Q: What does r2SCAN+rVV10 give for Bi2GaTe (P4/mmm, #123)?
A: The shear modulus is 20 GPa and the E-modulus is 54 GPa.

Task: estimate the r²SCAN result for MoSb2Se (P21/c, #14).
Answer: shear modulus 29 GPa and E-modulus 73 GPa

Q: What does r²SCAN give for ZrBaTeO6 (P312, #149)?
A: The shear modulus is 37 GPa and the E-modulus is 99 GPa.

Q: What does r²SCAN give for Cs2Ag2TiS4 (P42/mcm)?
A: The shear modulus is 14 GPa and the E-modulus is 35 GPa.

Q: What does r²SCAN give for RbSr(CO3)F (P-6m2)?
A: The shear modulus is 25 GPa and the E-modulus is 63 GPa.

Q: What does r²SCAN give for CdSiN2 (Pna21, #33)?
A: The shear modulus is 97 GPa and the E-modulus is 250 GPa.

Q: What does r²SCAN give for YCu4Si3 (P4/mmm)?
A: The shear modulus is 65 GPa and the E-modulus is 166 GPa.

Q: What does r2SCAN+rVV10 give for Ba2CaTeO6 (Fm-3m)?
A: The shear modulus is 75 GPa and the E-modulus is 187 GPa.